Calculated properties

compound  symmetry  case  method  remark  result
SiO$_{2}$ (amorphous, surface OH: 4.1 nm⁻²)  -  band of the bend of OH bonded to Si (the 2nd highest in wavenumber of 3 such; 2 modes per cell) at the reacting site before the step O-H* + O-MoOCl3* → (O)2MoOCl2* + HCl (earlier: MoOCl4 binds at O-H and loses Cl as HCl), A$_{cell}$ = 1.5 nm²  DFT-PBEsol  not checked against measurements; one small patch, and a learned potential made the glass  IR intensity per cell from the dynamic dipole normal to the surface 12 km/mol
gaseous Al(tBu)3  -  name: tris(tert-butyl)aluminium  G0W0@ωB97X-D3(BJ)//ωB97X-D3(BJ)  not checked against measurements  E$_{B}$ of occupied level 8 (numbered from the HOMO, degenerate levels grouped) 14.7 eV; E$_{B}$ of occupied level 9 (numbered from the HOMO, degenerate levels grouped) 15.0 eV; E$_{B}$ of occupied level 10 (numbered from the HOMO, degenerate levels grouped) 15.4 eV; E$_{B}$ of occupied level 11 (numbered from the HOMO, degenerate levels grouped) 16.1 eV; E$_{B}$ of occupied level 12 (numbered from the HOMO, degenerate levels grouped) 17.7 eV; E$_{B}$ of occupied level 13 (numbered from the HOMO, degenerate levels grouped) 18.1 eV
a free-standing (0001) film of 7 cation layers cut from wurtzite (P63mc) ZnO  -  2×2 cell, with 2 × (OH⁻ added on the positive face and H⁺ added on the negative face), doped with 1 Ca for Zn per 36 Å² cell, dopants in the outermost cation layer at the polarization's positive face  one-shot HSE06 on r2SCAN+rVV10 orbitals and geometries  not checked against measurements  solution energy (taking up rock-salt CaO and giving off wurtzite ZnO) -0.494 eV per Ca
Al$_{2}$O$_{3}$(0001) (α phase, clean surface)  -  surface O atom (bonded to 3 Al, and to Ti of the adsorbate; 0.1 Å below the adsorbate-free surface's top heavy atom; one of 3 alike) beside intact adsorbed TiF4, surface concentration Γ = 0.73 nm⁻²  r2SCAN on r2SCAN+rVV10 geometries  partly dissociated, with a bond stretched by over 18%  net Bader charge of the oxygen atom in the ground state -1.53 e; Bader charge on O in the core-hole state, including the charge of the hole -0.92 e
elementary step CH$_{3}$OH* → CH$_{3}$O* + H* on F-covered Ru(0001) with 11.8 preadsorbed F atoms per nm²  -  lateral cell area: 1.02 nm²  rev-vdW-DF2  this method missed its lab check on clean surfaces' barriers; the barrier may be too high, as the path starts above the reactants' lowest state  reaction barrier measured from the adsorbed reactant 2.03 eV; transition-state energy relative to the separately adsorbed products 1.17 eV; transition-state level on the energy profile, with the gas-phase reactant as zero 0.59 eV; change in apparent activation energy relative to the clean surface, both measured from the gas phase 0.61 eV
Si3N4 on the polar faces of GaN  -  N atom (bonded to 1 H at 1.04 Å, 1 N at 1.52 Å and 2 Si at 1.93 to 1.96 Å; 1.5 Å from the defect's centre; 2.2 Å into the amorphous Si3N4 from the interface at the Ga face (0001) of GaN) at an N dangling bond (backed by two Si and one Ga) (charge +1; 1.4 Å into the amorphous Si3N4 from the interface at the Ga face (0001) of GaN) in a stack  HSE06 ΔSCF  atoms' shifts narrowly missed their lab check; one small model of the interface; includes this model's interface dipole  N 1s binding energy minus its average over interior sites of the GaN without the defect 3.80 eV
centrosymmetric orthorhombic (Pbcn) HfO$_{2}$ with Er dopants on 6.25% of the metal sites and dopant-compensating vacancies on 1.56% of the O sites  -  lattice-matched to the polar phase's (001) plane under -2% biaxial strain, own minimum-energy orientation, cation disorder from a single Hf$_{30}$Er$_{2}$O$_{63}$ SQS  DFT-PBEsol  not checked against measurements  energy relative to the polar orthorhombic Pca2_1 film 54.4 meV per formula unit
elementary step Al(C2H5)2(Cp)* -> Al(C2H5)(Cp)* + C$_{2}$H$_{5}$* on the Al/Rh-terminated RhAl(110) slab  -  -  r2SCAN+rVV10//rev-vdW-DF2  the same calculation in rev-vdW-DF2 missed its lab check; an adsorbate's ring lies on the surface, and has nearly left its metal  reaction barrier measured from the adsorbed reactant 0.23 eV
reaction of H$_{3}$PO$_{4}$ with ScF$_{2}$(H$_{2}$O)–NHSc(OH)$_{2}$(H$_{2}$O) (model compound for ScN) that cleaves the Sc–N linkage in aqueous solution  -  3 additional explicit H₂O, etchant at 1 mol L⁻¹, path starting with binding of the new group at the metal center  r2SCAN-D4/SMD//B3LYP-D4  this method missed its lab check; the change with temperature is unreliable; the metal has fewer neighbors than in many solids, so may react far more easily than its film; the metal may hold too few waters; ωB97M-V's barriers on metals are below measured ones; forms with a further bridge, which can be much lower, were left out  per-bond log10 TST rate (rate in s⁻¹) for 1 M etchant at T = 80 °C 4.9; per-bond log10 TST rate (rate in s⁻¹) for 1 M etchant at T = 160 °C 6.4
wurtzite aluminium nitride  -  hafnium–scandium defect pair ($\mathrm{Hf_{Al}}$–$\mathrm{Sc_{Al}}$), charge -1, spin 1, about Cs symmetry, nucleus: Al with 4 N at 1.88 to 1.90 Å, 5.39 Å from the atom with the most spin, mean of 2 alike  PBEsol on HSE06 geometries  the isotropic part lacks core polarization  isotropic hyperfine parameter a for ²⁷Al 5.26 MHz; ²⁷Al dipolar hyperfine coupling b (A$_{∥}$ = a$_{iso}$ + 2b) 0.30 MHz
non-crystalline In–Ga–Zn oxide with [In]:[Ga]:[Zn] = 4:1:1  -  O atom (bonded to 3 In and 1 Ga at 1.86 to 2.43 Å), defect-free, melt-quenched sample 6  r2SCAN with semicore states  such values missed their lab check; a learned potential made the glass; the sign means little, as η is near 1  ¹⁷O quadrupolar coupling constant C_Q -2.65 MHz
cubic rocksalt (B1) AlN with beryllium and silicon substituting 8.33% and 8.33% of the cations, respectively  -  stress-free, Al$_{40}$Be$_{4}$Si$_{4}$N$_{48}$ SQS supercell, one configuration  DFT (LDA)  not checked against measurements  cell length a 3.981 Å
α-beryllia  -  lithium–lithium defect pair ($\mathrm{Li_{Be}}$–$\mathrm{Li_{Be}}$), energetically preferred configuration in each charge state  DD-r2SCAN  not checked against measurements  V$_{rel}$ (q = 0) 11.0 Å^3; rate of change of formation energy with (001) in-plane biaxial tensile strain at charge 0 -213 meV/%; strain sensitivity of the defect formation energy under [100] uniaxial tensile stress, signed minimum over orientations (q = 0) -157 meV/%; strain derivative of the defect formation energy for uniaxial stress along [100] (tensile strain positive), charge state 0, maximum over defect orientations 38 meV/%
Ni2Si  Pnma  interstitial Nb  RPBE on r2SCAN geometries  not checked against measurements; the whole cell distorts, so it may depend on the cell's size; it pushes an atom of Ni off its site  solution energy of Nb relative to bulk Nb 3.18 eV
bare β-Ga$_{2}$O$_{3}$ (010) surface  -  N atom (bonded to 2 C and Hf) of intact adsorbed Hf(NMe2)4, surface concentration Γ = 0.73 nm⁻²  HSE06 ΔSCF on r2SCAN+rVV10 geometries  not checked against measurements; the surface is metastable, as it has a lower form; partly dissociated, with a bond stretched by over 18%; a bond of the surface opens  N 1s binding energy minus that of N bonded to 2 C and one Hf in Hf(NMe2)4 gas 0.65 eV
SiH3Cl adsorbed on bare monoclinic ZrO2(-111)  -  coverage 0.75 per nm², intact  r2SCAN+rVV10  not checked against measurements; at best metastable, as a reacted form is lower in r2SCAN+rVV10  adsorption energy, negative when adsorption is favourable -1.07 eV